Relaxed structures from a DFT study of an In vacancy near the interface of pseudomorphic In0.5Ga0.5As on InP(001)

They can include metastable forms and reference structures, such as a clean host or a free molecule. Learned potentials proposed many of the starting structures, and made any amorphous part.

A periodic cell (As112Ga48In143P80, charge +3), relaxed in HSE06:
383
Lattice="11.8138 11.8138 0 -11.8138 11.8138 0 0 0 35.5036" pbc="T T T"
As -1.541 1.572 0.743
As 1.529 4.339 0.744
As -7.445 7.476 0.744
As -1.544 7.479 0.747
As 4.364 7.478 0.748
As -4.376 10.243 0.746
As 7.437 10.247 0.744
As -7.447 13.383 0.743
As -1.538 13.378 0.75
As 4.365 13.388 0.748
As -4.376 16.15 0.747
As 1.533 16.153 0.745
As 7.436 16.156 0.746
As -1.538 19.29 0.744
As 1.532 22.058 0.742
As 1.524 10.25 0.752
Ga 2.947 2.954 2.219
In -0.008 5.908 2.169
In 5.9 5.906 2.171
Ga -2.963 8.86 2.229
Ga 2.943 8.865 2.225
Ga 8.855 8.86 2.219
In -5.914 11.812 2.168
In -0.01 11.813 2.19
In 5.9 11.817 2.169
In 11.808 11.814 2.164
Ga -2.958 14.763 2.224
Ga 2.949 14.773 2.229
Ga 8.854 14.77 2.221
In -0.004 17.72 2.169
In 5.901 17.723 2.176
Ga 2.949 20.674 2.22
As -1.608 4.46 3.669
As 4.3 4.454 3.669
As -4.319 7.36 3.68
As 1.584 7.362 3.669
As -7.51 10.361 3.668
As -1.614 10.357 3.686
As 4.3 10.369 3.668
As 10.21 10.364 3.664
As -10.224 13.266 3.664
As -4.317 13.26 3.669
As 1.592 13.276 3.678
As 7.496 13.271 3.667
As -1.6 16.266 3.666
As 4.305 16.275 3.68
As -4.315 19.173 3.666
As 1.594 19.173 3.668
In -0.009 2.955 5.095
Ga 2.943 5.912 5.143
In -5.919 8.862 5.114
In -0.015 8.852 5.117
In 5.897 8.863 5.095
Ga -8.87 11.813 5.142
Ga 8.85 11.814 5.141
In -5.915 14.763 5.099
In -0.006 14.776 5.117
In 5.904 14.771 5.112
Ga -2.959 17.716 5.14
In -0.008 20.672 5.095
Ga -2.962 5.907 5.159
Ga -2.975 11.81 5.165
Ga 2.952 11.825 5.154
Ga 2.945 17.728 5.161
As -4.328 4.422 6.619
As 1.569 4.426 6.597
As -1.599 7.385 6.627
As 4.313 7.397 6.594
As -10.236 10.325 6.597
As -4.353 10.328 6.632
As 1.57 10.339 6.594
As 7.479 10.332 6.594
As -7.502 13.296 6.601
As -1.595 13.298 6.604
As 4.325 13.308 6.616
As 10.216 13.306 6.594
As -4.33 16.231 6.593
As 1.578 16.248 6.62
As -1.588 19.2 6.592
As 4.31 19.218 6.623
Ga 2.952 2.969 8.04
In 5.903 5.91 8.039
Ga 8.839 8.842 8.031
Ga 2.948 8.881 8.039
In 11.795 11.808 8.031
In -0.014 5.888 8.079
Ga -2.97 8.861 8.081
In -5.953 11.809 8.092
In -0.009 11.818 8.064
In 5.913 11.818 8.07
Ga -2.963 14.767 8.055
Ga 2.95 14.776 8.073
Ga 8.855 14.761 8.072
In -0.009 17.735 8.076
In 5.897 17.725 8.07
Ga 2.931 20.683 8.081
As 4.308 4.438 9.526
As 1.572 7.415 9.51
As -1.606 10.347 9.543
As 4.303 10.346 9.529
As 10.206 10.322 9.498
As -10.242 13.298 9.506
As -4.325 13.279 9.536
As 1.587 13.292 9.535
As -1.598 16.234 9.531
As -4.325 19.19 9.525
As -1.601 4.405 9.581
As -4.332 7.382 9.562
As -7.563 10.351 9.605
As 7.514 13.288 9.567
As 4.309 16.259 9.555
As 1.577 19.221 9.573
Ga 2.966 5.972 10.932
In 0 2.9 11.01
Ga -2.965 5.904 11.019
In -5.928 8.865 11.016
In -0.007 8.879 10.999
In 5.887 8.853 10.967
Ga 8.844 11.739 10.979
Ga -2.958 11.821 11.01
Ga 2.946 11.819 10.995
Ga -8.961 11.853 11.025
In -5.898 14.779 10.971
In -0.002 14.765 10.994
In 5.897 14.766 11.004
Ga -2.972 17.699 10.971
Ga 2.939 17.729 11.018
In -0.071 20.67 10.998
As 1.541 4.516 12.409
As -4.311 4.413 12.489
As -1.596 7.392 12.473
As 4.316 7.384 12.471
As -4.337 10.35 12.481
As 7.457 10.333 12.462
As 1.578 10.355 12.472
As 10.288 13.137 12.529
As -7.501 13.267 12.491
As -1.582 13.284 12.475
As 4.313 13.286 12.472
As -4.329 16.245 12.475
As 1.581 16.243 12.476
As -1.599 19.146 12.46
As 4.278 19.231 12.5
As -10.422 10.435 12.575
Ga 3.266 3.329 13.592
Ga -2.961 20.658 13.84
In 5.955 5.963 13.942
Ga -2.951 8.88 13.929
Ga 2.961 8.891 13.906
Ga 8.858 14.71 13.935
Ga -2.932 14.777 13.91
Ga 2.945 14.76 13.925
In 0.013 5.981 13.973
In -5.861 11.844 13.995
In 0.002 11.822 13.968
In 5.885 11.812 13.953
In -0.008 17.694 13.957
In 5.886 17.718 13.966
Ga 2.866 20.685 13.966
As 0 0.098 14.067
As 10.281 10.366 15.264
As -1.618 4.443 15.358
As 4.346 4.444 15.445
As -4.312 7.405 15.396
As 1.6 7.455 15.416
As -7.486 10.304 15.399
As -1.593 10.319 15.418
As 4.308 10.32 15.417
As -4.261 13.315 15.422
As 1.596 13.314 15.418
As 7.48 13.313 15.412
As -1.595 16.215 15.422
As 4.304 16.215 15.414
As 1.589 19.183 15.426
As -4.275 19.259 15.421
Ga 2.953 5.976 16.839
Ga 8.868 11.824 16.792
Ga -2.979 5.933 16.876
In -5.876 8.826 16.936
In -0.005 8.886 16.932
In 5.908 8.875 16.904
Ga -2.928 11.804 16.884
Ga 2.95 11.82 16.862
In -5.842 14.759 16.894
In 0.004 14.761 16.917
In 5.892 14.774 16.923
Ga -2.942 17.724 16.853
Ga 2.963 17.696 16.881
In 0.006 20.674 16.85
In -0.289 3.221 17.185
Ga -8.535 11.451 17.24
As -4.364 4.513 18.346
As 1.603 4.52 18.344
As -1.526 7.287 18.345
As 4.384 7.3 18.346
As 7.485 10.432 18.306
As 4.372 13.197 18.345
As -4.363 16.349 18.347
As -1.53 19.138 18.316
As -10.317 10.367 18.411
As -4.363 10.423 18.352
As 1.541 10.439 18.353
As 10.277 13.135 18.365
As -7.402 13.237 18.381
As -1.527 13.199 18.357
As 1.537 16.327 18.352
As 4.378 19.092 18.353
In -2.944 8.852 19.926
In 2.961 8.873 19.909
In 8.866 8.863 19.906
In 5.928 11.814 19.929
In -2.942 14.772 19.912
In 2.957 14.762 19.919
In 8.843 14.765 19.939
In 0.003 17.732 19.938
In -5.895 5.898 19.972
In 0.008 5.917 19.972
In 5.913 5.911 19.96
In -11.791 11.821 20.034
In -5.86 11.798 20.003
In 0.007 11.817 19.969
In -8.861 14.752 19.979
In 2.976 20.609 19.975
P -1.458 4.401 21.4
P -4.429 7.399 21.409
P 1.488 7.404 21.4
P 7.385 7.41 21.397
P -7.371 10.312 21.412
P -1.463 10.313 21.405
P 4.46 10.319 21.387
P -4.417 13.323 21.419
P 1.477 13.312 21.409
P 7.381 13.296 21.408
P -7.365 16.227 21.411
P -1.465 16.237 21.391
P 4.442 16.216 21.406
P 1.461 19.193 21.431
P -1.47 22.121 21.414
P 1.481 1.498 21.453
In -0.007 2.965 22.94
In -2.946 5.904 22.876
In 2.96 5.909 22.881
In -5.895 8.852 22.919
In 0.006 8.857 22.907
In 5.913 8.864 22.903
In -8.84 11.797 22.906
In -2.939 11.809 22.881
In 2.968 11.812 22.862
In 8.864 11.809 22.886
In -5.898 14.767 22.922
In 0.004 14.774 22.9
In 5.91 14.764 22.912
In -2.948 17.723 22.867
In 2.963 17.702 22.888
In 0.003 20.669 22.926
P 1.494 10.342 24.343
P -4.418 4.432 24.352
P 1.49 4.442 24.364
P -1.473 7.373 24.352
P 4.434 7.38 24.352
P -10.33 10.338 24.367
P -4.419 10.344 24.356
P 7.391 10.34 24.358
P -7.379 13.285 24.366
P -1.473 13.289 24.351
P 4.431 13.278 24.353
P 10.333 13.28 24.365
P 1.482 16.244 24.361
P -4.417 16.257 24.354
P -1.483 19.187 24.36
P 4.429 19.187 24.357
In -2.954 2.953 25.845
In -5.9 5.902 25.837
In 0.003 5.91 25.845
In -8.854 8.852 25.845
In -2.947 8.857 25.836
In 2.958 8.861 25.834
In -11.81 11.812 25.848
In -5.897 11.81 25.845
In 0.009 11.813 25.827
In 5.91 11.812 25.839
In -8.856 14.767 25.846
In -2.948 14.767 25.835
In 2.958 14.76 25.837
In -5.902 17.722 25.838
In 0.003 17.718 25.84
In -2.952 20.672 25.842
P 1.479 1.477 27.307
P -1.472 4.43 27.303
P -4.427 7.382 27.299
P 1.481 7.386 27.302
P 7.383 7.383 27.306
P -7.379 10.336 27.303
P -1.469 10.338 27.294
P 4.434 10.336 27.302
P -4.425 13.293 27.302
P 1.479 13.286 27.3
P 7.383 13.288 27.305
P -7.377 16.247 27.303
P -1.474 16.243 27.303
P 4.434 16.241 27.299
P 1.476 19.194 27.305
P -1.475 22.149 27.306
In 0.001 2.954 28.784
In -2.952 5.907 28.781
In 2.956 5.908 28.782
In -5.903 8.857 28.779
In 0.002 8.862 28.778
In 5.907 8.86 28.782
In -8.857 11.812 28.783
In -2.948 11.812 28.777
In 2.955 11.811 28.781
In 8.86 11.812 28.784
In -5.903 14.767 28.78
In 0.002 14.764 28.777
In 5.907 14.766 28.781
In -2.952 17.719 28.782
In 2.956 17.716 28.78
In 0.001 20.671 28.783
P -1.482 1.484 30.249
P -4.425 4.423 30.247
P 1.483 4.425 30.249
P -7.388 7.389 30.245
P -1.48 7.393 30.245
P -10.331 10.329 30.248
P -4.422 10.33 30.244
P 1.482 10.33 30.248
P -7.387 13.298 30.248
P -1.48 13.297 30.247
P 4.424 13.297 30.248
P -4.424 16.236 30.25
P 1.482 16.234 30.247
P -1.482 19.203 30.25
P 4.425 7.392 30.251
P 7.387 10.329 30.251
In -0.001 -0.001 31.703
In -2.955 2.954 31.741
In 2.954 2.954 31.74
In -5.908 5.906 31.702
In -0.001 5.909 31.703
In 5.906 5.907 31.704
In -8.86 8.858 31.739
In -2.953 8.86 31.738
In 2.951 8.861 31.743
In 8.858 8.859 31.742
In -5.905 11.813 31.701
In 0 11.813 31.703
In 5.904 11.813 31.706
In -2.953 14.765 31.741
In 2.952 14.766 31.741
In 0 17.717 31.703
P -1.474 4.454 33.194
P 4.434 4.452 33.196
P -4.438 7.363 33.192
P 1.467 7.365 33.198
P -7.378 10.358 33.192
P -1.473 10.359 33.194
P 4.431 10.36 33.199
P 10.341 10.359 33.194
P -10.345 13.27 33.193
P -4.437 13.268 33.196
P 1.468 13.269 33.196
P 7.374 13.271 33.196
P -1.472 16.263 33.197
P 4.434 16.266 33.193
P -4.439 19.176 33.197
P 1.47 19.175 33.193
In -0.004 2.954 34.641
In -5.909 8.859 34.642
In -0.005 8.862 34.647
In 5.902 8.86 34.645
In -5.909 14.766 34.642
In -0.003 14.764 34.647
In 5.903 14.769 34.644
In -0.002 20.673 34.641
In -2.958 5.908 34.69
In 2.95 5.908 34.691
In -8.862 11.813 34.687
In -2.955 11.812 34.692
In 2.947 11.815 34.695
In 8.857 11.814 34.689
In -2.956 17.718 34.691
In 2.952 17.721 34.689

A periodic cell (As112Ga48In143P80, charge +2, net moment 1 μB), relaxed in HSE06:
383
Lattice="11.8138 11.8138 0 -11.8138 11.8138 0 0 0 35.5036" pbc="T T T"
As -1.541 1.572 0.745
As 1.528 4.34 0.745
As -7.445 7.476 0.746
As -1.544 7.479 0.749
As 4.364 7.478 0.75
As -4.376 10.244 0.747
As 7.436 10.247 0.746
As -7.447 13.383 0.744
As 4.364 13.387 0.75
As -4.376 16.151 0.748
As 1.532 16.153 0.747
As 7.435 16.156 0.748
As -1.539 19.29 0.745
As 1.531 22.059 0.743
As 1.524 10.25 0.753
As -1.538 13.379 0.751
Ga 2.947 2.954 2.223
In -0.009 5.908 2.173
In 5.899 5.906 2.175
Ga -2.963 8.86 2.233
Ga 2.943 8.864 2.229
Ga 8.854 8.86 2.223
In -5.914 11.812 2.172
In -0.01 11.813 2.193
In 5.9 11.816 2.174
In 11.807 11.814 2.169
Ga -2.959 14.764 2.228
Ga 2.947 14.773 2.234
Ga 8.853 14.77 2.225
In -0.005 17.72 2.174
In 5.9 17.723 2.181
Ga 2.948 20.674 2.224
As -1.608 4.46 3.673
As 4.299 4.454 3.673
As -4.32 7.361 3.683
As 1.583 7.363 3.673
As -7.511 10.361 3.672
As -1.614 10.358 3.689
As 4.299 10.368 3.673
As 10.21 10.363 3.668
As -10.225 13.267 3.668
As -4.319 13.262 3.673
As 1.59 13.275 3.683
As 7.495 13.271 3.671
As -1.602 16.266 3.671
As 4.304 16.274 3.683
As -4.317 19.174 3.67
As 1.593 19.173 3.672
In -0.01 2.955 5.103
In -5.92 8.863 5.121
In -0.015 8.852 5.125
In 5.896 8.862 5.104
Ga -8.871 11.814 5.149
Ga 8.85 11.815 5.148
In -5.917 14.763 5.108
In -0.009 14.775 5.126
In 5.903 14.77 5.119
Ga -2.961 17.716 5.148
In -0.009 20.673 5.104
Ga -2.963 5.907 5.166
Ga 2.942 5.911 5.151
Ga -2.976 11.811 5.171
Ga 2.95 11.823 5.162
Ga 2.944 17.728 5.167
As -4.329 4.422 6.623
As 1.567 4.426 6.604
As -1.599 7.385 6.632
As 4.311 7.396 6.601
As -10.238 10.327 6.603
As -4.354 10.33 6.635
As 1.569 10.338 6.602
As 7.478 10.332 6.601
As -7.504 13.297 6.608
As -1.599 13.298 6.613
As 4.324 13.306 6.622
As 10.215 13.306 6.601
As -4.333 16.232 6.601
As 1.577 16.246 6.624
As -1.59 19.2 6.599
As 4.309 19.218 6.627
Ga 8.839 8.845 8.044
In 11.795 11.81 8.045
Ga 2.947 2.967 8.053
In -0.016 5.888 8.091
In 5.899 5.908 8.053
Ga -2.972 8.862 8.088
Ga 2.945 8.877 8.052
In -5.953 11.811 8.101
In -0.012 11.817 8.075
In 5.913 11.818 8.082
Ga -2.97 14.767 8.069
Ga 2.949 14.775 8.082
Ga 8.855 14.763 8.082
In -0.011 17.734 8.084
In 5.896 17.725 8.079
Ga 2.931 20.685 8.088
As 4.302 4.436 9.537
As 1.57 7.412 9.522
As 4.303 10.344 9.536
As 10.206 10.324 9.509
As -10.245 13.299 9.52
As 1.587 13.29 9.543
As -1.6 16.235 9.538
As -4.328 19.191 9.533
As -1.602 4.405 9.589
As -4.333 7.384 9.565
As -1.608 10.345 9.552
As -7.561 10.353 9.607
As -4.336 13.284 9.551
As 7.514 13.288 9.573
As 4.309 16.256 9.561
As 1.577 19.219 9.576
In -0.002 2.902 11.03
Ga -2.967 5.907 11.03
Ga 2.957 5.962 10.956
In -5.93 8.866 11.023
In -0.01 8.876 11.013
In 5.885 8.853 10.983
Ga 8.85 11.748 10.997
Ga -2.964 11.82 11.019
Ga 2.946 11.816 11.008
Ga -8.959 11.85 11.04
In -5.918 14.777 10.999
In -0.004 14.764 11.004
In 5.9 14.768 11.016
Ga -2.974 17.7 10.984
Ga 2.94 17.729 11.025
In -0.064 20.673 11.009
As 1.527 4.519 12.431
As -4.313 4.417 12.495
As -1.598 7.393 12.482
As 4.313 7.382 12.479
As 7.458 10.335 12.47
As -4.343 10.353 12.489
As 1.579 10.351 12.482
As 10.278 13.153 12.546
As -7.527 13.277 12.517
As -1.584 13.283 12.481
As 4.316 13.283 12.48
As -4.333 16.246 12.483
As 1.581 16.244 12.481
As -1.6 19.151 12.467
As 4.281 19.229 12.505
As -10.416 10.433 12.579
Ga 3.192 3.296 13.674
Ga -2.96 8.875 13.936
Ga 2.95 8.876 13.926
Ga -2.937 14.776 13.919
Ga 2.948 14.761 13.932
Ga -2.957 20.666 13.856
Ga -2.934 2.941 13.965
In -0.033 5.951 14.006
In 5.945 5.957 13.955
In -5.878 11.844 13.999
In 0 11.818 13.975
In 5.895 11.819 13.971
In -0.008 17.698 13.964
In 5.893 17.724 13.974
Ga 2.87 20.69 13.966
As -0.002 0.111 14.083
As 10.272 10.377 15.279
As -1.556 4.371 15.43
As -4.294 7.388 15.41
As 1.6 7.425 15.421
As -7.497 10.31 15.409
As -1.593 10.314 15.421
As 4.307 10.319 15.418
As -4.269 13.314 15.425
As 1.597 13.313 15.422
As 7.5 13.312 15.417
As -1.597 16.216 15.425
As 4.309 16.214 15.416
As 1.589 19.188 15.427
As -4.278 19.259 15.424
As 4.342 4.452 15.46
In 0.153 2.82 16.741
Ga 8.899 11.85 16.84
Ga -2.935 5.885 16.872
Ga 2.938 5.949 16.889
In -5.873 8.823 16.928
In 0.003 8.87 16.925
In 5.912 8.881 16.91
Ga -2.93 11.801 16.882
Ga 2.953 11.816 16.867
In -5.854 14.759 16.898
In 0.004 14.761 16.917
In 5.906 14.767 16.918
Ga -2.944 17.727 16.858
Ga 2.965 17.698 16.878
In 0.007 20.686 16.851
Ga -8.582 11.504 17.213
As -4.36 4.51 18.343
As 1.545 4.475 18.29
As -1.524 7.283 18.341
As 4.388 7.308 18.348
As 7.486 10.439 18.309
As 4.377 13.197 18.345
As 10.35 13.212 18.29
As -4.366 16.349 18.348
As -1.529 19.143 18.317
As -10.321 10.375 18.413
As -4.365 10.421 18.35
As 1.541 10.433 18.351
As -7.407 13.243 18.388
As -1.528 13.199 18.356
As 1.537 16.329 18.351
As 4.38 19.093 18.351
In -2.916 2.948 19.881
In 2.931 2.983 19.943
In 0.013 5.877 19.926
In -2.94 8.847 19.914
In 2.962 8.868 19.913
In 8.865 8.871 19.907
In 5.936 11.819 19.934
In -2.944 14.773 19.908
In 2.961 14.761 19.913
In 0.003 17.736 19.934
In -0.02 0.034 19.991
In -5.889 5.894 19.962
In 5.91 5.916 19.96
In -5.866 11.799 19.992
In 0.008 11.813 19.963
In 2.975 20.618 19.961
P 1.48 1.499 21.421
P -1.453 4.4 21.392
P -4.427 7.398 21.404
P 1.48 7.387 21.38
P 7.388 7.411 21.397
P -7.371 10.312 21.409
P -1.463 10.31 21.401
P 4.461 10.323 21.387
P -4.418 13.321 21.415
P 1.478 13.311 21.405
P 7.408 13.311 21.382
P -7.366 16.227 21.409
P -1.464 16.238 21.389
P 4.446 16.216 21.402
P 1.465 19.197 21.426
P -1.466 22.128 21.409
In 0.002 2.958 22.917
In -2.94 5.898 22.862
In 2.958 5.912 22.869
In 0.012 8.846 22.89
In -5.894 8.852 22.91
In 5.914 8.865 22.899
In -8.85 11.809 22.881
In -2.938 11.807 22.872
In 2.97 11.812 22.858
In 8.864 11.815 22.872
In -5.901 14.768 22.913
In 0.005 14.774 22.893
In 5.928 14.759 22.89
In -2.947 17.725 22.864
In 2.965 17.702 22.879
In 0.004 20.676 22.915
P -4.414 4.432 24.346
P -1.472 7.372 24.346
P 4.433 7.38 24.348
P 1.492 10.338 24.336
P -1.472 13.288 24.347
P 4.44 13.282 24.343
P 1.491 4.44 24.356
P -10.326 10.343 24.359
P -4.418 10.343 24.353
P 7.394 10.344 24.353
P -7.381 13.284 24.358
P 10.337 13.282 24.357
P 1.484 16.244 24.357
P -4.417 16.255 24.351
P -1.479 19.19 24.355
P 4.431 19.187 24.353
In -2.949 2.952 25.834
In -5.898 5.901 25.828
In 0.005 5.907 25.834
In -8.854 8.856 25.835
In -2.944 8.855 25.827
In 2.958 8.861 25.827
In -11.81 11.814 25.838
In -5.899 11.811 25.834
In 0.011 11.81 25.819
In 5.912 11.813 25.831
In -8.856 14.768 25.835
In -2.947 14.767 25.828
In 2.963 14.76 25.827
In -5.902 17.723 25.83
In 0.004 17.719 25.833
In -2.95 20.674 25.834
P 1.48 1.478 27.302
P -1.471 4.43 27.3
P -4.426 7.381 27.295
P 1.481 7.386 27.298
P 7.385 7.384 27.301
P -7.378 10.336 27.3
P -1.468 10.338 27.291
P 4.435 10.337 27.298
P -4.426 13.292 27.298
P 1.481 13.286 27.294
P 7.386 13.29 27.3
P -7.377 16.246 27.299
P -1.472 16.243 27.299
P 4.436 16.241 27.296
P 1.478 19.196 27.301
P -1.473 22.15 27.302
In 0.002 2.954 28.778
In -2.95 5.906 28.776
In 2.956 5.908 28.776
In -5.902 8.857 28.773
In 0.003 8.861 28.773
In 5.908 8.86 28.776
In -8.857 11.813 28.777
In -2.947 11.812 28.771
In 2.956 11.812 28.775
In 8.861 11.813 28.779
In -5.903 14.767 28.775
In 0.005 14.763 28.77
In 5.909 14.766 28.775
In -2.951 17.719 28.776
In 2.957 17.717 28.774
In 0.002 20.672 28.777
P -1.482 1.485 30.247
P -4.424 4.423 30.245
P 1.483 4.425 30.247
P -7.387 7.39 30.243
P -1.48 7.392 30.244
P 4.425 7.392 30.248
P -10.331 10.33 30.246
P -4.422 10.33 30.242
P 1.483 10.33 30.246
P 7.388 10.33 30.248
P -7.386 13.298 30.246
P -1.479 13.297 30.243
P 4.425 13.297 30.246
P -4.424 16.237 30.247
P 1.483 16.235 30.244
P -1.481 19.203 30.247
In 0 -0.001 31.701
In -2.955 2.954 31.739
In 2.954 2.954 31.738
In -5.907 5.906 31.7
In -0.001 5.909 31.701
In 5.906 5.907 31.701
In -8.859 8.858 31.736
In -2.953 8.86 31.736
In 2.952 8.861 31.74
In 8.859 8.859 31.739
In -5.905 11.813 31.699
In 0 11.813 31.701
In 5.904 11.813 31.703
In -2.952 14.765 31.737
In 2.952 14.766 31.738
In 0 17.717 31.7
P -1.474 4.454 33.194
P 4.434 4.453 33.196
P -4.438 7.363 33.192
P 1.467 7.365 33.197
P -7.378 10.358 33.192
P -1.473 10.359 33.194
P 4.432 10.36 33.198
P 10.341 10.359 33.194
P -10.345 13.27 33.193
P -4.436 13.268 33.194
P 1.468 13.27 33.195
P 7.374 13.271 33.195
P -1.472 16.263 33.196
P 4.434 16.266 33.194
P -4.439 19.176 33.197
P 1.47 19.175 33.193
In -0.004 2.954 34.642
In -5.909 8.859 34.643
In -0.005 8.862 34.647
In 5.902 8.86 34.646
In -5.909 14.766 34.643
In -0.003 14.764 34.648
In 5.902 14.768 34.645
In -0.003 20.672 34.642
In -2.958 5.908 34.691
In 2.95 5.908 34.691
In -8.863 11.813 34.688
In -2.956 11.812 34.692
In 2.947 11.815 34.696
In 8.856 11.814 34.69
In -2.957 17.718 34.691
In 2.951 17.72 34.69
